{"compound": "InGaS₃", "space_group": "P1, #1", "method": "r2SCAN+rVV10", "average volume per atom [Å^3/atom]": 23}